First-principles data

Task: estimate the harmonic transition-state theory on RPBE//rev-vdW-DF2 result for HCN* → CH* + N* on Ru(10-11).
Answer: log₁₀ of the forward rate constant kf (s⁻¹) at 200 °C 4.4, log₁₀ of the forward rate constant kf (s⁻¹) at 300 °C 6.0, log₁₀ of the forward rate constant kf (s⁻¹) at 400 °C 7.1, log10 of the reverse rate coefficient in s⁻¹ per surface site at 300 °C, for unit coverages of the reacting species -4.2 and log10 of the reaction probability per incident gas molecule at 300 °C 0.0

Q: What does harmonic transition-state theory on rev-vdW-DF2 give for CH3C(CH3)OH* → CH3C(CH2)OH* + H* on Ni(111) (remark: this method missed its lab check on barriers)?
A: The log₁₀ of the forward rate constant kf (s⁻¹) at 200 °C is 8.3, the log₁₀ of the forward rate constant kf (s⁻¹) at 300 °C is 9.1, the log₁₀ of the forward rate constant kf (s⁻¹) at 400 °C is 9.8 and the log10 of the reverse rate coefficient in s⁻¹ per surface site at 300 °C, for unit coverages of the reacting species is 4.4.

Q: What does harmonic transition-state theory on r2SCAN+rVV10//rev-vdW-DF2 give for CCCC* → 2 C2* on Si-terminated Mo3Si(110) (remark: the same calculation in rev-vdW-DF2 missed its lab check on barriers)?
A: The log₁₀ of the forward rate constant kf (s⁻¹) at 200 °C is 2.4, the log₁₀ of the forward rate constant kf (s⁻¹) at 300 °C is 4.3, the log₁₀ of the forward rate constant kf (s⁻¹) at 400 °C is 5.7 and the log10 of the reverse rate coefficient in s⁻¹ per surface site at 300 °C, for unit coverages of the reacting species is 2.2.

Task: estimate the harmonic transition-state theory on RPBE//rev-vdW-DF2 result for the surface reaction Al(N(CH3)2)3(ads) → Al(N(CH3)2)2(ads) + N(CH3)2(ads) on NiAl(110) with mixed Al/Ni termination.
Answer: log₁₀ of the forward rate constant kf (s⁻¹) at 200 °C 6.6, log₁₀ of the forward rate constant kf (s⁻¹) at 300 °C 7.7, log₁₀ of the forward rate constant kf (s⁻¹) at 400 °C 8.6, log10 of the reverse rate coefficient in s⁻¹ per surface site at 300 °C, for unit coverages of the reacting species 11.0 and log10 of the reaction probability per incident gas molecule at 300 °C -5.6

Q: What does harmonic transition-state theory on r2SCAN+rVV10//rev-vdW-DF2 give for the reaction cyclo[C(CC)CCCHCHCH]* → CCHCHCHC(C)CC* on Mo(321) (remark: the same calculation in rev-vdW-DF2 missed its lab check on barriers)?
A: The log₁₀ of the forward rate constant kf (s⁻¹) at 200 °C is 5.1, the log₁₀ of the forward rate constant kf (s⁻¹) at 300 °C is 6.6, the log₁₀ of the forward rate constant kf (s⁻¹) at 400 °C is 7.7 and the common logarithm of the rate constant of the back reaction in s⁻¹ at 300 °C is 6.1.

Q: What does harmonic transition-state theory on optB88-vdW//rev-vdW-DF2 give for Cl transfer from adsorbed cyclo[CH(SiCl)CHCHCHCH] to the Si-terminated PtSi(011) surface (indexed with b < a < c) to form adsorbed cyclo[CH(Si)CHCHCHCH] (remark: the same calculation in rev-vdW-DF2 missed its lab check on barriers; only an estimate, as no saddle converged)?
A: The log₁₀ of the forward rate constant kf (s⁻¹) at 200 °C is 6.7, the log₁₀ of the forward rate constant kf (s⁻¹) at 300 °C is 7.7, the log₁₀ of the forward rate constant kf (s⁻¹) at 400 °C is 8.5 and the log10 of the reverse rate coefficient in s⁻¹ per surface site at 300 °C, for unit coverages of the reacting species is 6.8.

Q: What does harmonic transition-state theory on rev-vdW-DF2 give for the surface step NH2* + O* ⟶ NH* + OH* on C54-type TiSi2(111) terminated by Si (remark: this method missed its lab check on barriers; the surface itself rearranges)?
A: The lg(kf/s⁻¹) at 200 °C, site-normalised, unit coverages is 4.9, the lg(kf/s⁻¹) at 300 °C, site-normalised, unit coverages is 6.2, the lg(kf/s⁻¹) at 400 °C, site-normalised, unit coverages is 7.2 and the log10 of the reverse rate coefficient in s⁻¹ per surface site at 300 °C, for unit coverages of the reacting species is 10.9.

Task: estimate the harmonic transition-state theory on r2SCAN+rVV10//rev-vdW-DF2 result for cyclo[CH2CH2CH2CH2CH]* → cyclo[CH2CH2CH2CHCH]* + H* on Si-terminated tetragonal MoSi2(112) (remark: the same calculation in rev-vdW-DF2 missed its lab check on barriers; the barrier may be too low, as DFT didn't follow the whole path).
Answer: log₁₀ of the forward rate constant kf (s⁻¹) at 200 °C -4.2, log₁₀ of the forward rate constant kf (s⁻¹) at 300 °C -1.2, log₁₀ of the forward rate constant kf (s⁻¹) at 400 °C 0.9 and log10 of the reverse rate coefficient in s⁻¹ per surface site at 300 °C, for unit coverages of the reacting species -0.4